Calculations on monoclinic lithium copper pyrophosphate [C2/c] with r2SCAN yield a second-order elastic constant C44 of 44.7 GPa, a second-order elastic constant C55 of 22.4 GPa, a second-order elastic constant C66 of 28.9 GPa, a second-order elastic constant C15 of 23.4 GPa, a second-order elastic constant C25 of 19.2 GPa and a second-order elastic constant C35 of 11.9 GPa.
Calculations on monoclinic Ba2SnTe2Se2 [P2_1/m] with r2SCAN+rVV10 yield a 5p orbital population per Ba atom (occupied states) of 6.0, a barycentre of the filled part of the Ba 5p band referenced to the valence band edge Ev of -13.12 eV, a 5s orbital population per Sn atom (occupied states) of 1.3, a barycentre of the filled part of the Sn 5s band referenced to the valence band edge Ev of -8.12 eV, a 5p orbital population per Sn atom (occupied states) of 2.3 and a 5s orbital population per Te atom (occupied states) of 1.8.
Calculations on tetragonal RbKCa2As2 [P4mm] with r2SCAN+rVV10 yield a V/N of 33.6 Å³ per atom.
Calculations on rhombohedral K8PaO6 [R-3] with r2SCAN+rVV10 yield a net spin moment of 0.00 Bohr magnetons per atom.
Calculations on monoclinic C2H8N6NiS2 [P2_1/c] with r2SCAN+rVV10 shifted to the HSE06 gap yield an index of refraction for b-polarized light (589 nm) of 1.77, a n(589 nm) at 27° from c of 1.97 and a n(589 nm) at 34° from the a axis of 2.06.
With r2SCAN, we obtain for Ba6Ca7 [R-3m] a 5p orbital population per Ba atom (occupied states) of 6.0 and a band center ε_5p − EF of occupied Ba states of -14.72 eV.
With r2SCAN, we obtain for orthorhombic La2CuAu [Amm2] a Fermi-level DOS including spin-orbit effects of 0.64 per eV per atom.
With r2SCAN, we obtain for orthorhombic La2Cu3Zn5 [Ibam] a calculated band-gap energy of 0.00 eV.